r2SCAN+rVV10 gives the (010) surface of InGaS3 (space group Cmc21) an E_surf of 0.14 J/m^2. r2SCAN+rVV10 gives CsBi₁₁Fe₁₂MoO₃₈ (space group Imm2) an E_f of -1.48 eV atom⁻¹. HSE06 gives AgGaTeI₂ (space group Cm) a calculated direct gap E_g^dir of 2.50 eV and a calculated electronic band gap E_g with SOC included of 2.19 eV. r2SCAN predicts that Sr₄O₃ (space group Pm3̄m) has a volume per atom of 20.5 Å³ per atom.